Computed values

When a tin–vacancy defect pair (Sn_Ga–V_Ga) in wurtzite gallium mononitride (charge +1, spin 3/2, about Cs symmetry, nucleus: Ga with 4 N at 1.93 to 1.95 Å, 1.93 Å from the atom with the most spin, mean of 2 alike, the lower in isotropic coupling's size of 2 such) is calculated with PBEsol on HSE06 geometries (remark: the ground state is unsure; the isotropic part lacks core polarization), the A_iso(⁶⁹Ga) is -30.6 MHz and the dipolar hyperfine coupling T(⁶⁹Ga) (A∥ = A_iso + 2T) is 0.58 MHz.